First-principles data

At the DFT (PBEsol) level, Nb_Hf in the Mo(110)/m-HfO₂(010)/Mo(110) stack (2.4 Å from the electrode's outer plane at interface 1, at a site bonded to 1 Mo + 5 O, 9.4×10¹³ per cm²) (remark: one site in one model; includes another atom's leaving its site; not checked against measurements) shows a formation energy at the electrode's Fermi level (against bcc Nb and hcp Hf) of 2.19 eV.